- Si in Fd-3m, interstitial Ti at the Frank partial of interstitial type, Burgers vector 1/3⟨111⟩, line along ⟨110⟩, fault plane (111), core structure: 5/7 ring, with every atom fourfold, one defect per 15.4 Å of line: r2SCAN (remark: not checked against measurements) +1/0 charge-state transition energy at the dislocation core, referenced to the bulk valence band edge 0.33 eV, (+1/0) transition level above the bulk valence band maximum for the defect in bulk material 0.69 eV